First-principles data

[r²SCAN+rVV10] vacuum-separated HfO2 (010) slab containing 6 cation layers and constructed from the monoclinic structure (space group P21/c), 26 Å² surface cell, 2 HCl added to each of the top and bottom faces (remark: not checked against measurements): surface energy σ (mean of both faces, relative to the crystal and free HCl at 0 K) = -0.10 J m⁻², formation energy relative to monoclinic P21/c bulk and gas-phase HCl at 0 K = -26.1 meV per cation, ΔE_ads per HCl vs. the bare slab (exothermic if negative) = -1.555 eV
[HSE06 on r²SCAN+rVV10 geometries] vacuum-separated ZrO2 (110) slab containing 8 cation planes and constructed from the non-centrosymmetric orthorhombic structure (space group Pca2_1), polarization axis c, -3% applied biaxial strain, adsorbate-free (remark: not checked against measurements; it may have no barrier to the lower form; only metastable): surface energy σ (mean of both faces, relative to the equally strained crystal) = 1.67 J m⁻², energy relative to the unstrained bulk monoclinic (P21/c) phase = 599.5 meV per cation, vacuum-level difference ΔE_vac between the two sides (absolute value) = 0.91 eV
[one-shot HSE06 on r²SCAN+rVV10 orbitals and geometries] substrate-free Hf0.5Zr0.5O2 film 6 cation layers thick, cut parallel to the (110) plane of the tetragonal P42/nmc crystal, indexed on a 3.6 × 3.6 × 5.2 Å cell, Hf and Zr in alternate planes, 2×1 cell, bare, held to its symmetry (remark: not checked against measurements; keeps its phase only while its symmetry is held): surface energy σ (mean of both faces) = 1.81 J m⁻², energy with respect to the bulk monoclinic (P21/c) phase = 619.6 meV per cation